Simulation summary

Formula & Case & Method & Remark & Result \\
\hline
clean TiN(100) surface & reaction HfCp(NMe2)3 → C11H22HfN3* + H* (by C-H scission, with the H going to the surface's N; HfCp(NMe2)3 = (cyclopentadienyl)tris(dimethylamido)hafnium), A = 1.16 nm² per cell & r²SCAN+rVV10 & crowded by its periodic images & d$_{TS}$(H–N) of the bond formed in the reaction 1.19 angstrom; C–H separation at the saddle point for the bond that breaks 1.46 angstrom; lower bound on the imaginary frequency of the transition state 752 cm^-1 \\
amorphous Si3N4 with 4.3 NH2 and 4.3 NH per nm² & reaction N-H* + ZrCp(NMe2)3 → N-Zr(C5H5)(NMe2)2* + HNMe2 (ZrCp(NMe2)3 = (cyclopentadienyl)tris(dimethylamido)zirconium), 1.16 nm² cell & r²SCAN+rVV10 & one patch of a glass that a learned potential made; the slab has a lower form & d$_{TS}$(H–N) of the bond formed in the reaction 1.35 angstrom; d$_{TS}$(Zr–N) of the bond formed in the reaction 2.59 angstrom; N–H separation at the saddle point for the bond that breaks 1.25 angstrom; Zr–N separation at the saddle point for the bond that breaks 2.29 angstrom; lower bound on the imaginary frequency of the transition state 968 cm^-1; zero-point correction to the TS energy referenced to the separated reactants -0.02 eV \\